Q: What does BEEF-vdW on rev-vdW-DF2 geometries give for an ordered monolayer of the carboxylic acid C8H8O2 (R-COOH → RCOO* + ½ H2, R = benzyl) on unmodified tantalum (110) (remark: this kind of calculation missed its lab check; at one density or more, a carboxylate has bent over, and binds through its carbon too)?
A: The optimal packing density among 3.72, 4.35 and 5.21 (lowest energy per molecule) is 3.72 molecules/nm².

Q: What does optB86b-vdW give for an antiparallel bilayer of CdI2-type ZnBr2 on PtSe2 in AbC CbA stacking (site letters run upward, cations lowercase and anions uppercase, layers constrained to equal in-plane lattice constants) (remark: not checked against measurements; sensitive to the choice of valence shells)?
A: The energy difference relative to the AbC AcB stacking configuration is 62.64 meV per unit cell and the vdW gap d_vdW (atomic plane to atomic plane) is 3.775 Å.

Task: estimate the r²SCAN+rVV10 result for the reaction O-H* + AlMe2(OiPr) → O-AlMe(OiPr)* + CH4 (first ligand exchange) on Si(100)-(2×1) fully terminated by H–Si–Si–OH dimers, all oriented the same way along the row (lateral cell size 1.18 nm²) (remark: its k-points omit Γ, so the gap may be too wide).
Answer: E_LUMO − E_vac of the slab after reaction, with any gaseous byproduct removed -3.08 eV

Task: estimate the rev-vdW-DF2 result for RuF3 adsorbed on the Al/Ru termination of RuAl(110).
Answer: shortest Ru(adsorbate)–Ru(surface) bond length 2.39 Å, nearest-neighbour Ru_ads–Al_surf distance 2.82 Å, nearest-neighbour F_ads–Al_surf distance 1.82 Å and length of the longest Ru-F bond within the adsorbed species 2.07 Å